Calculated properties

When a surface Ir atom (bonded to 9 Ir, and to F of the adsorbate; level with the adsorbate-free surface's top heavy atom; one of 3 alike) beside reacted SF6 (split into F3S (on Ir) and 3 × F (on Ir)) on adsorbate-free Ir(111) (coverage 0.98 per nm²) is calculated with r2SCAN+rVV10 (remark: other products may be lower), the min. Ir-Ir bond distance is 2.67 Å, the d_max(Ir–Ir) is 2.76 Å and the substrate–adsorbate bond distance d(Ir–F) is 1.97 Å.